DFT results

[r²SCAN] Sr₃CaRhO₆ (R3̄c, no. 167): Js = 0.075 T
[r²SCAN] Ba2GaF8 (P-1): Js = 0.072 T, spin polarisation at the Fermi level = -100 %
[r²SCAN] La₄PN₂ (Cmcm, no. 63): Js = 0.029 T, spin polarisation at the Fermi level = -25 %
[r²SCAN] Ti₅WSn₂ (I4/mmm, no. 139): Js = 0.021 T, spin polarisation at the Fermi level = -9 %
[r²SCAN+rVV10] CsCeGeSe₄ (P2₁, no. 4): Js = 0.053 T
[r²SCAN] Mn₂VSe₄ (C2/m, no. 12): Js = 0.90 T, spin polarisation at the Fermi level = 100 %
[r²SCAN+rVV10] C₂₀H₂₀Cl₂CoN₄O₁₀ (P1̄, no. 2): Js = 0.062 T
[r²SCAN] Ni₂IrCu (Pmm2, no. 25): Js = 0.36 T, spin polarisation at the Fermi level = -39 %
[r²SCAN+U+rVV10] RbCuAuBr₆ (P1, no. 1): Js = 0.041 T
[r²SCAN] K₃NaPu₂O₆ (C2/m, no. 12): Js = 0.47 T
[r²SCAN+U] K2WF6 (P42/mnm): Js = 0.14 T
[r²SCAN+U] NaPuO₂ (C2/c, no. 15): Js = 0.97 T